First-principles data

Compound & Method & Remark & Gibbs free energy change on adsorption (harmonic) at 200 °C and 10 Pa [eV] & Gibbs free energy change on adsorption (harmonic) at 300 °C and 10 Pa [eV] & Gibbs free energy change on adsorption (harmonic) at 400 °C and 10 Pa [eV] \\
\hline
SiCl$_3$CH$_3$ on Si-terminated tetragonal MoSi$_2$(112) & r²SCAN+rVV10//rev-vdW-DF2 & the same calculation in rev-vdW-DF2 missed its lab check on binding energies & 0.75 & 0.99 & 1.22 \\